Calculated properties

compound  system  functional  remark  segregation energy from its most stable site in bulk Rh (negative if bound) [eV]
Co diffusion within the Σ5 symmetric tilt grain boundary with (310) boundary plane and [001] tilt axis in fcc Rh  -  RPBE  the same calculation in r2SCAN missed its lab check  -0.13
P diffusing along the Rh(111)/TiN(111) CSL interface (N termination)  16:13 coincidence cell, rotation angle 13.9°, TiN strained by -0.4% and -0.4%  RPBE  the same calculation in r2SCAN missed its lab check; an idealized interface  -1.11
fluorine diffusion along the CSL heterointerface of Rh(111) and N-terminated TaN(0001) in the WC structure  16:13 coincidence cell, rotation angle 13.9°, TaN strained by 1.5% and 1.5%  RPBE  the same calculation in r2SCAN missed its lab check; an idealized interface; some host atoms leave their sites in the lowest form; the defect probably lies lower away from the interface  -2.02
Ag diffusion along the coincident-site Rh(111)/Al2O3(0001) heterointerface (Al-terminated α-Al2O3)  3:1 coincidence cell, rotation angle 30°, Al2O3 strained by -2.2% and -2.2%  DFT-PBEsol  the same calculation in r2SCAN missed its lab check; an idealized interface; the cell's two interfaces act on each other across the thin layer  -0.37